First-principles data

Within r2SCAN+U, BaMnB2O5 in P2_1/c, #14 is found to have an occupation n_2p per O atom of 5.1 and an occupied O 2p band center relative to the valence band maximum of -4.16 eV.
chromium nitride in I4_1md, #109 was studied in r²SCAN, where its mean atoms-in-molecules (AIM) charge on Cr equals 1.38 e and its mean atoms-in-molecules (AIM) charge on N equals -1.38 e.
Within r²SCAN, Sc2HfNiIr2Al3 in Amm2, #38 is found to have an electronic DOS at the Fermi energy of 0.60 per eV per atom.
Within r²SCAN, Y2Pd3AuSi4 in P-4m2, #115 is found to have an avg. Bader vol. (Y) of 15.3 Å³, an avg. Bader vol. (Pd) of 19.0 Å³, an avg. Bader vol. (Au) of 21.8 Å³ and an avg. Bader vol. (Si) of 15.9 Å³.
Within r²SCAN, Pd2PtBi4 in R-3m, #166 is found to have a Pd 4d projected DOS at the Fermi level (states/eV per Pd atom) of 0.29, a Pt 5d projected DOS at the Fermi level (states/eV per Pt atom) of 0.42, a Bi 6s projected DOS at the Fermi level (states/eV per Bi atom) of 0.055 and a Bi 6p projected DOS at the Fermi level (states/eV per Bi atom) of 0.53.
Within r2SCAN+rVV10, C3H2KN5O5 in P2_1/c, #14 is found to have an occupation n_3p per K atom of 6.0, an occupied K 3p band center relative to the valence band maximum of -11.76 eV, an occupation n_2p per C atom of 1.9, an occupied C 2p band center relative to the valence band maximum of -5.40 eV, an occupation n_2p per O atom of 4.3 and an occupied O 2p band center relative to the valence band maximum of -4.08 eV.
Within r2SCAN+rVV10, ordered Na3Sb0.5P0.5 in P-6m2, #187 is found to have an in-plane electron effective mass m*_ab of 0.14 m_0 and an effective mass of electrons along the crystallographic c axis of 0.13 m_0.
Within r²SCAN, YMg2Ag2 in I4/mmm is found to have a resistivity–mean free path product along the worst axis of 12.0 ×10⁻¹⁶ Ω m².
Fe3NiIr4 in I4/mmm, #139 was studied in r²SCAN, where its max. atomic-sphere spin moment m_s equals 3.26 Bohr magnetons.
Tl2MoCl6 in I4/mmm, #139 was studied in r2SCAN+U+rVV10, where its energy separation to the next valence band of the same spin equals 0.00 eV.
Within r2SCAN+U, Ba7CoV6O21Cl4 in Cmcm, #63 is found to have an electron band mass of 15.00 m_0.
Within HSE06, Sr2MgPtO6 in Fm-3m is found to have a largest magnitude of the magnetisation integrated over one Pt-centred atomic sphere of 0.65 Bohr magnetons and a largest magnitude of the magnetisation integrated over one O-centred atomic sphere of 0.15 Bohr magnetons.